First-principles data

Crystal; Symmetry; Theory; Heat of formation [eV per atom]
LaAg(CO3)2; No. 15; r2SCAN meta-GGA; -1.94